| compound | symmetry | system | method | remark | result | experiment |
|---|---|---|---|---|---|---|
| B2 PdMn | - | - | WC | - | mean density of states in a window of roughly ±0.4 eV centred on EF 0.634 states/eV per atom; highest spin moment of any atom 4.005 μ_B | PdMn (P4/mmm): ordered moment = 4.4 μB (for Mn, neutron diffraction) |
| monoclinic W4NbS5Se5 | Cm | two-dimensional crystal, 1-layer | r2SCAN+D3(BJ) | - | heat of formation -0.8 eV atom⁻¹ | - |
| fergusonite NbLuO4 | - | Sb atom occupying a Nb lattice site, 1 out of 4 | GGA-PBEsol | - | cell length a 6.938 Å; lattice parameter b 10.78 Å; lattice parameter c 5.027 Å; mean dopant–neighbour distance over the 4 closest atoms 1.934 Å; ΔV_atom/V_atom 0.332 % | - |
| L12 Ni3Mn | - | vanadium atom occupying a Mn lattice site, 1 out of 8 | GGA-PBEsol | - | substitutional energy -0.8 eV | - |
| monoclinic Al4GaSc3N8 | Cm | neutral N monovacancy (site 2 of 8), simulation box of 32 atoms | r2SCAN+rVV10 | doubtful | computed maximum bandgap in the neighbourhood of the Fermi energy 0.856 eV | - |
| rhombohedral SnGe7 | R3 | neutral Ge monovacancy (site 3 of 3), simulation box of 32 atoms | GGA-PBEsol | - | mean density of states in a window of roughly ±0.4 eV centred on EF 0.271 states/eV per atom | - |
| cubic Rh4MgSr | F-43m | - | r²SCAN | - | cell length a 7.485 Å | - |
| TiMnRhGe | - | (110) film, about 13 Å thick | GGA-PBEsol | - | WF 4.5 eV | - |
| YbIr | Pm-3m | (110) surface, 11.6 Å film | HSE06 | - | computed band gap Eg 0.0 eV | - |
| triclinic Al2Au5 | P-1 | Sn atom occupying an Al lattice site, 1 out of 8 | HSE06 | - | mean density of states in a window of roughly ±0.4 eV centred on EF 0.218 states/eV per atom | - |
| NaAgF2 | C2/m | (100) surface, 13.6 Å film | SevenNet-l3i5 (machine-learned potential) | - | surface energy σ 0.2 J m⁻² | - |
| cubic CmAs(001) surface | Fm-3m | slab thickness = 8.7 Å | HSE06 | - | net magnetic moment μ 3.5 μB per atom | - |